[PET-OMAD-S (machine-learned potential)] SnGeSi4 (I-4m2): G_VRH = 37.39 GPa, VRH Young's modulus = 95.97 GPa, single-crystal elastic constant C11 = 132.0 GPa, single-crystal elastic constant C12 = 35.34 GPa, single-crystal elastic constant C13 = 55.13 GPa, single-crystal elastic constant C33 = 109.0 GPa
[HISS] BaAlGaTe4 (P-42m): S-wave velocity of the polycrystalline material = 1.698 km s⁻¹, Debye temperature from elastic wave velocities = 171.0 K
[r2SCAN+D3(BJ)] Pt5S3Se5Te2 (P3m1): formation enthalpy = -0.42 eV per atom
[GGA-PBEsol] Cd2OTe (Pnma): B0 = 58 GPa
[LDA] Al4Ga (I4/m), constrained to the Al4Si lattice: frequency of the lowest Γ-point optical mode (negative values denote imaginary frequencies) = 146.3 cm^-1
[LDA] CuAg (P-6m2): average DOS within approximately ±0.2 eV of the Fermi level = 0.299 states/eV per atom, ⟨vF⟩ = 11.18 10⁵ m/s
[GGA-PBEsol] Ga2Te5 (I4/m), ε_biax = +1.2% in the (001) plane: energy difference ΔE with respect to the unstrained lattice = 0.879 meV/atom, avg. in-plane stress (+ = tension) = 0.521 GPa
[HSE] VB3 (R-3m): single-crystal elastic constant C33 = 258.4 GPa, single-crystal elastic constant C44 = 231.4 GPa, Poisson's ratio (Voigt–Reuss–Hill average) = 0.206, vL (polycrystal) = 10.93 km s⁻¹, S-wave velocity of the polycrystalline material = 6.652 km s⁻¹, Debye temperature from elastic wave velocities = 1085 K
[GGA-PBEsol] GdSF (P4/nmm) (remark: without LO-TO splitting): highest optical phonon frequency at Γ = 351 cm^-1
[PET-OMAD-S (machine-learned potential)] Y2ScRh3Ni3In3 (Imm2), ε_biax = +0.5% in the (010) plane: volume = 16.7 Å³ per atom
[HSE06+D3(BJ)] LuH2I (R-3m): calculated Eg = 2.15 eV
[PET-OMat-S (machine-learned potential)] LaCuNiGe2 (I-4m2): formation enthalpy = -0.62 eV per atom
[r²SCAN] In2Al3As3Sb2 (Imm2): direction-averaged hole mass mh (harmonic mean) = 0.172 m_0
[r²SCAN] GaB2As3 (Imm2): calculated Eg = 0.78 eV
[HSE06+D3] CuC2N3 (Cmcm): calculated direct gap Eg,dir = 4.083 eV
[HSE] Hg2AuCu (P4/mmm): calculated Eg = 0.00 eV